compound & symmetry & case & functional & remark & result \\
\hline
RbZn2VMoO8 & R3, No. 146 & - & r2SCAN & - & ΔHf -2.1 eV atom⁻¹ \\
cuprous aluminum tetrabromide & Pnma, No. 62 & - & r2SCAN+rVV10 & - & bulk modulus K 15 GPa \\
WMnIr2 & P4/mmm, No. 123 & - & r2SCAN & - & formation energy ΔEcp relative to the most competing phases 8 meV/atom; density of states at the Fermi energy 0.55 per eV per atom \\
AgInGeS4 & I-4, No. 82 & (1 0 0) facet & r2SCAN & - & ionization potential 6.5 eV \\
WBSe2S & R3m & - & HSE06+D3 & - & volume 17 Å3/atom \\
ordered BeGe0.5Si0.5P2 & I-4, No. 82 & - & r2SCAN+rVV10 & - & ΔHf -0.4 eV atom⁻¹ \\
ReMn7Co16Si8 & Fm-3m, No. 225 & - & r2SCAN & the magnetic order is undecided & net spin moment 1.2 μ_B/atom \\
Pr2CuTaO6 & P2_1/c, No. 14 & - & r2SCAN & - & ΔHf -3.0 eV atom⁻¹ \\
Cu8Cd15ZnIn7BS32 & P1, No. 1 & - & r2SCANh & - & net spin moment 0.0 μ_B/atom \\
AgNpO4 & Cmmm, No. 65 & - & r2SCAN & - & net spin moment 0.0 μ_B/atom \\
Y3AgSiSe7 & R3, No. 146 & - & r2SCAN+rVV10 & - & minimum interband spacing to the next-higher band over near-edge electron states 0.71 eV; lightest principal electron mass 0.76 mₑ; maximum directional electron effective mass 0.77 mₑ; abs(Ec↑ − Ec↓) 0.00 eV; energy of the next band above the CBM at the same k-point, relative to the CBM 1.19 eV; smallest energy separation to the next band among states near the valence band maximum 0.18 eV \\
Na3CuCdMo3O12 & Ia-3, No. 206 & - & r2SCAN & - & net spin moment 0.0 μ_B/atom \\
Hg2Mo3I8 & P-1, No. 2 & - & r2SCAN+rVV10 & - & volume 36 Å3/atom \\
CdBe3Te4 & P-43m & - & r2SCAN+rVV10 & - & net spin moment 0.0 μ_B/atom \\
Zr5In7Ga5Sn3 & F222, No. 22 & (0 1 0) facet & LDA & - & surface energy γ 1.2 J m-2 \\
RuGa3 & P42/mnm & - & r2SCAN & - & theoretical density 7.34 g/cm^3; formation energy ΔEcp relative to the most competing phases -69 meV/atom; cohesive energy of the solid 4.10 eV atom⁻¹ \\